First-principles data

| compound | space group | system | theory | remark | lowest zone-centre optic mode frequency (negative when imaginary) [cm⁻¹] |
|---|---|---|---|---|---|
| Hg2Ba | No. 74 | at the lattice parameters of BaIn2 | DFT-r2SCAN | doubtful | 13.17 |